## second intermediate in the aqueous cleavage of the W-O bond of WO2(OH)-OWO2OH (a cluster model of WO3) by HF2⁻ with NH4⁺, 3 further explicit waters, etchant at 1 mol/L, its parts already together, a path on which the metal first binds the new group; at this point: with the bond whole and a new group other than water on the metal
ωB97M-V/SMD//B3LYP-D4 results
W-O Wiberg bond order (bond to the leaving group): 0.69
intrinsic atomic orbital charge on the central W: 2.13 e
intrinsic atomic orbital charge on the leaving O: -0.84 e